{"formula": "tetragonal Ga4Rh5Ti", "sg": "P4/mmm", "xc": "DFT (r2SCAN)", "ρλ along the worst axis [×10⁻¹⁶ Ω m²]": 22.7}